* IrPtAl2 [P4/mmm]: MACE-MPA-0 (machine-learned potential) volume per atom 14.2 Å³/atom